Calculated properties

We ran DFT-PBEsol on the (100) surface of Tl2HgGeTe4 in I-42m (4.2 Å film) and found that its surface energy is 0.25 J/m².
We ran vdW-DF-C09 on a CaCu2Al(10-10) slab in R-3m (12.1 Å film) (remark: doubtful: it includes the strain energy of another functional's geometry) and found that its surface energy is 1.61 J/m².
We ran HSE12s on the (11-20) surface of kotulskite (PdTe) in P63/mmc (10.4 Å film) (remark: doubtful: it includes the strain energy of another functional's geometry) and found that its surface energy is 0.48 J/m².
We ran DFT-PBEsol on the (100) surface of YPt5Al2 in I4/mmm (8.1 Å film) and found that its surface energy is 1.92 J/m².
When the (100) surface of Y2Cu2O5 in C2/m (17.2 Å film) is calculated with DFT-PBEsol, the surface energy is 0.71 J/m².
We ran hybrid DFT (HSE06) on a Sr2AuN(010) slab in P21/m (7.8 Å film) (remark: doubtful: it includes the strain energy of another functional's geometry) and found that its surface energy is 0.46 J/m².
We ran PET-OMat-S (machine-learned potential) on the (10-10) surface of La3RuIn in P63/mmc (19.5 Å film) and found that its surface energy is 0.42 J/m².
We ran vdW-DF-C09 on a V3Cu(010) slab in Cmmm (3.9 Å film) (remark: doubtful: it includes the strain energy of another functional's geometry) and found that its surface energy is 2.78 J/m².
We ran SevenNet-l3i5 (machine-learned potential) on a La3BiSe2(10-10) slab in P-3m1 (15.2 Å film) and found that its surface energy is 0.78 J/m².
We ran DFT (r2SCAN) on a W2Mo5(101) slab in I4/mmm (9.3 Å film) and found that its surface energy is 3.67 J/m².
We ran MS-B86bl on a UHg2(11-20) slab in P6/mmm (10.1 Å film) (remark: doubtful: it includes the strain energy of another functional's geometry) and found that its surface energy is 0.91 J/m².
When a Mg6AgAl(100) slab in I4/mmm (11.2 Å film) is calculated with DFT-PBEsol, the surface energy is 0.82 J/m².
When a LaNiCuSi2(100) slab in I-4m2 (4.1 Å film) is calculated with HISS (remark: doubtful: it includes the strain energy of another functional's geometry), the surface energy is 1.54 J/m².
When a Nb6Mo(100) slab in C2/m (10.2 Å film) is calculated with r2SCAN+SOC, the surface energy is 2.48 J/m².
When an Y3IrAg2(10-10) slab in P-3m1 (17.1 Å film) is calculated with PET-OMat-S (machine-learned potential), the surface energy is 0.92 J/m².
When the (110) surface of TaCu5 in P4/mmm (3.8 Å film) is calculated with hybrid DFT (HSE06) (remark: doubtful: it includes the strain energy of another functional's geometry), the surface energy is 1.71 J/m².